First-principles data

trigonal KNiAu3C6N6 in P312, neutral interstitial hydrogen atom (H_i), 34-atom host supercell; vdW-DF2; net spin moment of the cell: 3 μB; largest spin moment on one atom: 1.572 μB
ScTiO in P4/nmm, W substituting for Ti, 1 in 8; hybrid DFT (HSE06); density of states within about 0.4 eV of the Fermi level: 0.459 states/eV per atom
hexagonal Nb2Mn3Ge in P63/mmc; DFT (r2SCAN); density of states within about 0.4 eV of the Fermi level: 0.844 states/eV per atom; spin polarisation near the Fermi level: 0.38 %; largest spin moment on one atom: 2.107 μB
monoclinic ScTiAs2 in C2/m; BEEF-vdW; density of states within about 0.4 eV of the Fermi level: 0.525 states/eV per atom